DFT results

HSE run on HgHfF6 (space group R-3) finished: net magnetization = 0.00 μB per atom
r2SCAN+U run on CrAs2O7 (space group P21/c) finished: net magnetization = 0.20 μB per atom
r2SCAN+rVV10 run on ordered Rb0.2Na0.8Br (space group I-4, no. 82) finished: net magnetization = 0.00 μB per atom
r²SCAN run on Mn3Ni4As3 (space group I-4m2, no. 119) finished: net magnetization = 1.22 μB per atom